Simulation summary

Tersoff (force field) run on 21R-SiC (R3m), -1.6% biaxial strain in the (0001) plane finished: strain energy E_s = 10.13 meV atom⁻¹, mean biaxial stress (tension positive) = -10.08 GPa
AM05 run on BaMg2P2 (P-3m1), +1.2% biaxial strain in the (10-10) plane finished: strain energy E_s = 2.423 meV atom⁻¹, mean biaxial stress (tension positive) = 1.316 GPa
DFT-PBEsol run on NbP (I41md), +0.75% biaxial strain in the (100) plane finished: strain energy E_s = 1.599 meV atom⁻¹, mean biaxial stress (tension positive) = 2.413 GPa
PET-MAD-S 1.6+D3(BJ) (machine-learned potential) run on YPtBi (F-43m), +2% uniaxial strain along [111], other dimensions held finished: strain energy E_s = 4.467 meV atom⁻¹, applied uniaxial stress (σ > 0 for tension) = 2.821 GPa
PW91 run on SiGe (Pmma), +2.4% biaxial strain in the (100) plane, other dimensions held finished: strain energy E_s = 14.16 meV atom⁻¹, mean biaxial stress (tension positive) = 4.058 GPa
SevenNet-0+D3(BJ) (machine-learned potential) run on GeSi2N4 (Cc), +1.6% uniaxial strain along [100] finished: strain energy E_s = 1.633 meV atom⁻¹, applied uniaxial stress (σ > 0 for tension) = 3.256 GPa
PET-OMAD-S (machine-learned potential) run on Ta2NbMoP4 (P3m1), +1.5% biaxial strain in the (0001) plane finished: strain energy E_s = 4.851 meV atom⁻¹, mean biaxial stress (tension positive) = 3.370 GPa
MACE-MPA-0 (machine-learned potential) run on MnFe4Pt2Ni3 (Pm), +1% uniaxial strain along [010], other dimensions held finished: strain energy E_s = 1.157 meV atom⁻¹, applied uniaxial stress (σ > 0 for tension) = 2.863 GPa
DFT-PBEsol run on In2SbCl (Pmn2_1), +1% uniaxial strain along [010] finished: strain energy E_s = 0.354 meV atom⁻¹, applied uniaxial stress (σ > 0 for tension) = 0.392 GPa
MS2 run on SnSi3 (P3m1), -0.8% uniaxial strain along [11-20] (remark: doubtful: it includes the strain energy of another functional's geometry) finished: strain energy E_s = 1.567 meV atom⁻¹
DFT-r2SCAN run on InPO4 (Pnma), -1.2% uniaxial strain along [010] finished: strain energy E_s = 0.952 meV atom⁻¹, applied uniaxial stress (σ > 0 for tension) = -1.670 GPa
MACE-MPA-0 (machine-learned potential) run on ordered Ga0.75Al0.25Sb (Cm), -1.2% biaxial strain in the (001) plane finished: strain energy E_s = 2.246 meV atom⁻¹, mean biaxial stress (tension positive) = -1.014 GPa
PET-OMat-S (machine-learned potential) run on CuAl3 (R-3m), +1.5% biaxial strain in the (11-20) plane finished: strain energy E_s = 2.552 meV atom⁻¹, mean biaxial stress (tension positive) = 1.887 GPa
PBE+D3(BJ) run on Mg2SnSiO6 (R3), +3.6% uniaxial strain along [0001] finished: strain energy E_s = 9.627 meV atom⁻¹, applied uniaxial stress (σ > 0 for tension) = 8.383 GPa
DFT-PBE run on ordered Mg0.5Zn0.5O (P3m1), +3.6% biaxial strain in the (0001) plane, other dimensions held finished: strain energy E_s = 26.12 meV atom⁻¹, mean biaxial stress (tension positive) = 8.988 GPa
GFN1-xTB (tight binding) run on GaAl2As3 (P3m1), -0.8% uniaxial strain along [1-100] finished: strain energy E_s = 0.356 meV atom⁻¹, applied uniaxial stress (σ > 0 for tension) = -0.626 GPa
DFT-PBEsol run on ordered In0.25Ga0.75P (R3m), +3% biaxial strain in the (0001) plane finished: strain energy E_s = 18.99 meV atom⁻¹, mean biaxial stress (tension positive) = 4.624 GPa
PET-MAD-S 1.6 (machine-learned potential) run on Ga6N5P (P3m1), +3% biaxial strain in the (0001) plane finished: strain energy E_s = 21.66 meV atom⁻¹, mean biaxial stress (tension positive) = 8.712 GPa
MACE-MPA-0 (machine-learned potential) run on ordered Ga0.875Al0.125P (P-4m2), +2.4% biaxial strain in the (001) plane finished: strain energy E_s = 8.766 meV atom⁻¹, mean biaxial stress (tension positive) = 2.775 GPa
GFN1-xTB (tight binding) run on anatase TiO2, +2% biaxial strain in the (001) plane, other dimensions held finished: strain energy E_s = 8.600 meV atom⁻¹, mean biaxial stress (tension positive) = 6.357 GPa
DFT-PBEsol run on ordered Sn0.25Si0.75O2 (C2), +1.5% uniaxial strain along [010] finished: strain energy E_s = 0.147 meV atom⁻¹, applied uniaxial stress (σ > 0 for tension) = 0.445 GPa
PET-OMAD-S+D3(BJ) (machine-learned potential) run on laitakarite (Bi4Se3), +1.6% biaxial strain in the (0001) plane finished: strain energy E_s = 1.827 meV atom⁻¹, mean biaxial stress (tension positive) = 0.696 GPa
DFT-PBEsol run on CuAu-I ordered Ga0.5In0.5As, -0.5% biaxial strain in the (001) plane finished: strain energy E_s = 0.370 meV atom⁻¹, mean biaxial stress (tension positive) = -0.449 GPa
DFT-PBEsol run on cotunnite (PbCl2), +2.25% biaxial strain in the (010) plane finished: strain energy E_s = 1.982 meV atom⁻¹, mean biaxial stress (tension positive) = 0.710 GPa
Stillinger-Weber (force field) run on CdZnSSe (Pmm2), +1.2% uniaxial strain along [010] finished: strain energy E_s = 1.053 meV atom⁻¹, applied uniaxial stress (σ > 0 for tension) = 1.184 GPa
PET-MAD-S 1.6 (machine-learned potential) run on ZrSiC2 (Cm), -1% uniaxial strain along [001] finished: strain energy E_s = 1.419 meV atom⁻¹, applied uniaxial stress (σ > 0 for tension) = -3.566 GPa
vdW-DF-cx run on ordered CdI1.5Cl0.5 (R-3m), +0.8% biaxial strain in the (0001) plane finished: strain energy E_s = 0.726 meV atom⁻¹, mean biaxial stress (tension positive) = 0.432 GPa
PET-OMat-S (machine-learned potential) run on Ge2Bi2Te5 (Cm), -2% biaxial strain in the (100) plane finished: strain energy E_s = 6.230 meV atom⁻¹, mean biaxial stress (tension positive) = -1.518 GPa
PET-OMAD-S (machine-learned potential) run on SnPbSeTe (P4/mmm), -1.5% uniaxial strain along [001] finished: strain energy E_s = 2.694 meV atom⁻¹, applied uniaxial stress (σ > 0 for tension) = -1.968 GPa
MEAM (force field) run on wurtzite AlN, -1.5% uniaxial strain along [11-20] finished: strain energy E_s = 1.480 meV atom⁻¹, applied uniaxial stress (σ > 0 for tension) = -3.136 GPa
PET-OMat-S (machine-learned potential) run on ordered ZnSe0.875Te0.125 (R3m), +1.5% uniaxial strain along [0001], other dimensions held finished: strain energy E_s = 1.764 meV atom⁻¹, applied uniaxial stress (σ > 0 for tension) = 1.514 GPa
PET-MAD-S 1.6 (machine-learned potential) run on Mg7Li (P-6m2), -0.5% biaxial strain in the (0001) plane finished: strain energy E_s = 0.314 meV atom⁻¹, mean biaxial stress (tension positive) = -0.452 GPa